Computed values

Within DFT (LDA), Co₂Ag₃Al₃ (#123) (at 5 gigapascals) is found to have a magnetic moment of 0.05 μB/atom.

Within AM05, hematophanite-type Pb₄Fe₃O₈Br (at 3 gigapascals) is found to have a magnetic moment of 0.75 μB/atom.

Within DFT-r2SCAN, K₃MnO₄ (potassium hypomanganate) (#121) is found to have a magnetic moment of 0.25 μB/atom.

Fe4Ir2GaSn (P-4m2) was studied in MVS, where its magnetic moment equals 1.53 μB/atom.